First-principles data

The reaction O-[C8H11O2Si]* + Hf(NMe2)4 → O-Hf(NMe2)3* + [C8H11O2Si]NMe2* (Hf(NMe2)4 = tetrakis(dimethylamido)hafnium) at a full inhibitor layer of trimethoxy(phenyl)silane (bound by SiPh(OMe)3 + H* → SiC8H11O2* + CH4O; 2.5 per nm²), less one molecule per cell, on amorphous HfO2 with 6.7 OH per nm² (1.19 nm² cell, gas at 10 Pa) was studied in transition-state theory on r2SCAN+rVV10 (remark: not checked against measurements; an unconfirmed saddle; one patch of a glass that a learned potential made; the product can fall back, so it assumes a further step that takes 1 s; the reference layer relaxed to a lower form; with estimated vibrations), where its log10 of the net rate per site in s⁻¹ at 150 °C, for this reaction in the absence of competing ones equals -22.9, its log10 of the net rate per site in s⁻¹ at 250 °C, for this reaction in the absence of competing ones equals -22.5 and its log10 of the net rate per site in s⁻¹ at 350 °C, for this reaction in the absence of competing ones equals -22.3.

The reaction C5H9O2* → C5H9O* + O* at a full inhibitor layer of pivalic acid (bound by tBuCOOH → C5H9O2* + ½ H2; 3.8 per nm²) on bare Ru(0001) (1.57 nm² cell) was studied in transition-state theory on rev-vdW-DF2//r2SCAN+rVV10 (remark: r2SCAN+rVV10 missed its lab check on layers' densities and losses; faster ways of decomposing weren't searched; the loss may only thin the layer; the product can fall back, so it assumes a further step that takes 1 s; the products may lie far above their lowest places), where its log10 of the net rate per site in s⁻¹ at 150 °C, for this reaction in the absence of competing ones equals -5.2, its log10 of the net rate per site in s⁻¹ at 250 °C, for this reaction in the absence of competing ones equals -4.2, its log10 of the net rate per site in s⁻¹ at 350 °C, for this reaction in the absence of competing ones equals -3.5 and its log10 of the net rate per site in s⁻¹ at 450 °C, for this reaction in the absence of competing ones equals -3.1.

Within transition-state theory on rev-vdW-DF2//r2SCAN+rVV10, the reaction SiH2I2 → SiH2I* + I* at a full inhibitor layer of aniline (bound by aniline → C6H6N* + ½ H2; 5.4 per nm²), less one molecule per cell, on bare (111) face of copper (in-plane cell area 1.48 nm², pressure of the gas 10 Pa) (remark: not checked against measurements; from a constrained structure, not a true saddle; the product can fall back, so it assumes a further step that takes 1 s; the top may be a constrained point on the way into the layer; with estimated vibrations) is found to have a log10 of the net rate per site in s⁻¹ at 250 °C, for this reaction in the absence of competing ones of -12.5, a log10 of the net rate per site in s⁻¹ at 400 °C, for this reaction in the absence of competing ones of -12.5 and a log10 of the net rate per site in s⁻¹ at 550 °C, for this reaction in the absence of competing ones of -12.4.

The reaction Mo(CO)6 → Mo(CO)5* + CO at a full inhibitor layer of trimethoxy(propyl)silane (bound by Si(nPr)(OMe)3 + H* → SiC5H13O2* + CH4O; 2.8 per nm²), less one molecule per cell, on a-SiO2 with a surface OH coverage of 4.1 per nm² (in-plane cell area 1.45 nm², pressure of the gas 10 Pa) was studied in transition-state theory on rev-vdW-DF2//r2SCAN+rVV10 (remark: not checked against measurements; one patch of a glass that a learned potential made; the slab has a lower form; with estimated vibrations), where its log10 of the net rate per site in s⁻¹ at 150 °C, for this reaction in the absence of competing ones equals -9.8, its log10 of the net rate per site in s⁻¹ at 250 °C, for this reaction in the absence of competing ones equals -8.1 and its log10 of the net rate per site in s⁻¹ at 350 °C, for this reaction in the absence of competing ones equals -6.9.